TiCs2Br5I(100) [No. 107] (11.5 Å thin film) was studied in DFT (r2SCAN), where its specific surface energy equals 0.10 J/m².
Within DFT (r2SCAN), Rb at the K position in NiLiK2F6 [No. 225] (site fraction 1/6) is found to have a DOS within ~0.4 eV of E_F of 0.143 states/eV per atom, a spin polarization near the Fermi level of -31.20 %, a cell spin magnetic moment of 6.298 μB and a maximum site-projected spin moment of 2.155 μB.
Sc substituting for Zr in Zr4AuAs [P4/mcc] (1 in 16) was studied in PET-MAD-S 1.6 (machine-learned potential), where its substitutional energy equals -0.06 eV.
Within PET-MAD-S 1.6 (machine-learned potential), CuCsF3(100) [No. 140] (12.9 Å thin film) is found to have a specific surface energy of 0.31 J/m².
A neutral H interstitial in Ag4CuIn [Cm] (36-atom cell) was studied in DFT (PBEsol), where its DOS within ~0.4 eV of E_F equals 0.263 states/eV per atom.
Al2CuNi2(11-20) [No. 160] (6.7 Å thin film) was studied in DFT (r2SCAN), where its electron work function equals 4.44 eV.
The (110) surface of Cu2HgSiSe2Te2 [Fmm2] (14.8 Å film) was studied in DFT-LDA (remark: doubtful: it includes the strain energy of another functional's geometry), where its specific surface energy equals 0.74 J/m².
Neutral interstitial N in InCa3N3 [No. 63] (calculated in a cell of 28 atoms) was studied in DFT (PBEsol) (remark: doubtful: the result may have an error that comes from the set-up or the analysis), where its maximum site-projected spin moment equals 0.055 μB.
Within DFT (PBEsol), F at the C position (site 1 of 3) in MoTi3C3N [No. 160] (site fraction 1/12) is found to have a substitutional energy of -2.38 eV.
HfTi7C4N4 [R3m] was studied in optB88-vdW, where its DOS within ~0.4 eV of E_F equals 0.306 states/eV per atom.
Within SevenNet-0 (machine-learned potential), Mn2Ge(10-10) [No. 194] (3.6 Å thin film) is found to have a specific surface energy of 1.47 J/m².
Ag3Pt2Sc3 [No. 189] was studied in r2SCAN-L, where its DOS within ~0.4 eV of E_F equals 0.596 states/eV per atom.
Si at the As position in AlGa7P6As2 [No. 35] (site fraction 1/4) was studied in DFT-LDA (remark: doubtful), where its cell spin magnetic moment equals 0.242 μB and its maximum site-projected spin moment equals 0.035 μB.
A neutral Pt-on-Ge antisite (site 2 of 3) in MgY2Pt3Ge4 [P-4m2] (30-atom cell) was studied in DFT (r2SCAN), where its DOS within ~0.4 eV of E_F equals 0.403 states/eV per atom.
Within DFT (r2SCAN), Zn8RhSc3 [No. 8] is found to have a cell parameter a of 8.782 Å, a lattice constant b of 5.070 Å and a c lattice constant of 8.874 Å.
A neutral S vacancy (site 2 of 6) in cadmium sulfide [No. 1] (Cd-rich limit, 36-atom supercell) was studied in TM (remark: doubtful: it includes the strain energy of another functional's geometry), where its ΔE_f equals 1.16 eV.
Within optB88-vdW, a neutral Sn vacancy (site 2 of 3) in Sn3Au5In6Ag [No. 1] (calculated in a cell of 30 atoms) is found to have a DOS within ~0.4 eV of E_F of 0.370 states/eV per atom.
Within hybrid DFT (HSE06), the (010) surface of WCo5Pt6 [Cmmm] (11.3 Å film) is found to have a magnetic moment per atom of 0.96 μ_B/atom.
Sn2SO3 [No. 166] was studied in DFT (r2SCAN), where its atomic volume equals 16.5 Å3/atom.
Within DFT (PBEsol), calcium peroxide(100) [No. 33] (3.5 Å thin film) is found to have a specific surface energy of 0.90 J/m².
Ni at the Co position in CoLaC2 [No. 38] (site fraction 1/8) was studied in hybrid DFT (HSE06), where its substitutional energy equals -0.80 eV.
Within vdW-DF2, the (010) surface of SnGe5 [P21/m] (6.2 Å film, hydrogen-capped) is found to have a calculated smallest direct gap of 1.233 eV.
Within DFT (r2SCAN), ZnHg3SeTe3 [No. 25] is found to have an atomic volume of 32.1 Å3/atom.
A neutral Cd vacancy (site 1 of 3) in MgCd3S3Se [Pm] (32-atom cell) was studied in hybrid DFT (HSE06), where its calculated largest energy gap near the Fermi level equals 1.915 eV, its calculated HOMO-LUMO gap equals 0.000 eV and its maximum site-projected spin moment equals 0.426 μB.
Within hybrid DFT (HSE06), the (11-20) surface of ScSe [P-6m2] (16.3 Å film) is found to have a DOS within ~0.2 eV of E_F of 0.716 states/eV per atom.
Within hybrid DFT (HSE06), a neutral Ca vacancy in AgY3Ca3S8 [No. 166] (30-atom simulation cell, with respect to the elemental phases) is found to have a ΔE_f of 4.74 eV.
PdK4As2 [No. 166] was studied in DFT (PBEsol), where its calculated bandgap energy equals 0.00 eV.
W2Nb5 [No. 139] was studied in optPBE-vdW, where its calculated bandgap energy equals 0.00 eV.
La2PdCuGe2 [P-6m2] was studied in DFT (PBEsol), where its heat of formation equals -0.80 eV/atom.
A neutral Ga vacancy (next to 4 N) in Ga2InN2As [No. 156] (48-atom simulation cell, with respect to the elemental phases) was studied in DFT (PBEsol) (remark: doubtful), where its ΔE_f equals 3.27 eV.
As at the O position (site 1 of 2) in minium (red lead) (site fraction 1/16) was studied in rVV10, where its cell spin magnetic moment equals 0.999 μB and its maximum site-projected spin moment equals 0.270 μB.
Within PET-OMAD-S (machine-learned potential), Li6AsPS2Se6 [No. 8] is found to have a bulk modulus B of 29 GPa.